First-principles data

Calculations on CaV2O5 (Pmmn) with r²SCAN+U yield a mean Bader basin volume (Ca) of 11.8 Å³, a mean Bader basin volume (V) of 7.8 Å³ and a mean Bader basin volume (O) of 14.5 Å³. Calculations on ZrSnS2 (R-3m) with r2SCAN meta-GGA yield a mean Bader basin volume (Zr) of 12.6 Å³, a mean Bader basin volume (Sn) of 31.7 Å³ and a mean Bader basin volume (S) of 26.0 Å³.